First-principles data

MoRu [No. 187] was studied in MACE-MPA-0 (machine-learned potential), where its cell volume per atom equals 14.9 Å3/atom. As$_{2}$Ga$_{2}$InP [No. 156] was studied in LDA, where its cell volume per atom equals 23.3 Å3/atom. HfN$_{3}$NbZr [No. 44] ((001)-plane biaxial strain: +1.6%) was studied in PET-OMAD-S (machine-learned potential), where its cell volume per atom equals 11.4 Å3/atom. Within PET-MAD-S 1.6+D3(BJ) (machine-learned potential), FHfN [No. 216] (-3.6% strain applied along the [111] axis) is found to have a cell volume per atom of 11.1 Å3/atom. Ge2SbGaTe5 [P3m1] was studied in rev-vdW-DF2, where its cell volume per atom equals 28.4 Å3/atom. Within SCAN, Pb$_{2}$ZrTiO$_{6}$ (PZT 50/50) [No. 25] ((001)-plane biaxial strain: +1%) is found to have a cell volume per atom of 13.8 Å3/atom. Co$_{4}$FeNi [No. 156] was studied in PBEsol, where its cell volume per atom equals 10.6 Å3/atom. CN$_{4}$Zr$_{5}$ [No. 12] ((100)-plane biaxial strain: +2%) was studied in MACE-MPA-0 (machine-learned potential), where its cell volume per atom equals 12.7 Å3/atom. BCoFe [No. 38] (-1.5% strain applied along the [100] axis) was studied in PBE, where its cell volume per atom equals 8.8 Å3/atom. Within r2SCAN, GeO$_{8}$Si$_{2}$Sn [No. 71] (+2% strain applied along the [100] axis) is found to have a cell volume per atom of 9.3 Å3/atom. Within PBE, bismuth scandium aluminum oxide (Bi2ScAlO6) [P-6m2, No. 187] is found to have a cell volume per atom of 14.3 Å3/atom. CoFeO$_{2}$ [No. 156] (+0.75% strain applied along the [0001] axis) was studied in PBEsol, where its cell volume per atom equals 9.4 Å3/atom. Cd$_{4}$Mg$_{2}$Se$_{7}$Zn [No. 160] (+1% strain applied along the [0001] axis) was studied in PET-OMAD-S (machine-learned potential), where its cell volume per atom equals 26.8 Å3/atom. Within SevenNet-l3i5 (machine-learned potential), CuInSn$_{2}$ [No. 51] is found to have a cell volume per atom of 24.9 Å3/atom. FePd (iron palladium) [No. 166] (under 1.5 GPa) was studied in PBEsol, where its cell volume per atom equals 13.2 Å3/atom. Hf$_{2}$N$_{7}$W$_{5}$ [No. 12] was studied in PBE, where its cell volume per atom equals 11.8 Å3/atom.